At the rev-vdW-DF2 level, Ru(Me-amd)2(CO)2 adsorbed on Ru(10-15) precovered with 11.8 H per nm² (1.69 nm² cell, Me-amd: N,N'-dimethylacetamidinate) (remark: this method missed its lab check on clean surfaces; an adsorbed state may be short-lived) shows an adsorption energy E_ads (negative = bound) of -4.27 eV and a change in adsorption energy relative to the clean surface (positive = weaker binding) of 1.40 eV.
At the ωB97M-V//ωB97X-D3(BJ) level, the gas-phase ligand exchange InCl3 + Ga(CH3)3 → In(CH3)Cl2 + Ga(CH3)2Cl (remark: not checked against measurements) shows a heat of reaction ΔH at 298 K of -49.9 kJ mol⁻¹, a Gibbs free energy of the products relative to the reactants at 100 °C and 1 bar of -56.0 kJ mol⁻¹, a Gibbs free energy of the products relative to the reactants at 200 °C and 1 bar of -57.6 kJ mol⁻¹, a Gibbs free energy of the products relative to the reactants at 300 °C and 1 bar of -59.3 kJ mol⁻¹ and a Gibbs free energy of the products relative to the reactants at 400 °C and 1 bar of -61.0 kJ mol⁻¹.
At the PBEsol level, AlCo (Pm-3m, cubic) ((001)[100] shear loading, all other σ_ij = 0) shows a shear stress based on instantaneous area at a shear strain γ of 1.4% of 2.13 GPa, a shear stress based on instantaneous area at a shear strain γ of 3.5% of 5.31 GPa, a shear stress based on instantaneous area at a shear strain γ of 7% of 10.4 GPa, a shear stress based on instantaneous area at a shear strain γ of 10.5% of 15.2 GPa, a shear stress based on instantaneous area at a shear strain γ of 14% of 19.4 GPa and a shear stress based on instantaneous area at a shear strain γ of 17.5% of 23.0 GPa.
According to r2SCAN-D4/SMD//B3LYP-D4, the aqueous cleavage of the Si-Ge bond of Si(OH)2-Ge on an edge of a ten-atom cage cut from silicon and capped with H, as on a (100) face, with Si elsewhere (a cluster model of SiGe) by HF2⁻ (extra explicit waters: 3, etchant: 1 M, mechanism: associative) (remark: this method missed its lab check) has a complexation free energy at 25 °C (reactant complex minus separated reactants) of 4.6 kJ mol⁻¹, a Gibbs free energy of the first transition state (Si-F bond formation) relative to the separated reactants at 25 °C of 33.6 kJ mol⁻¹, a ΔG of the first intermediate (adduct) vs. separated reactants at 25 °C of 11.7 kJ mol⁻¹, a Gibbs energy of the Si–Ge cleavage transition state (TS2) at 25 °C measured from the reactants at infinite separation of 17.5 kJ mol⁻¹, a Gibbs free energy change at 25 °C from the separated reactants to the second intermediate, with the bond broken and a new group bonded to the central atom of -6.6 kJ mol⁻¹ and a G_rel of the 3rd TS (H transfer, T = 25 °C, zero at separated reactants) of -1.3 kJ mol⁻¹.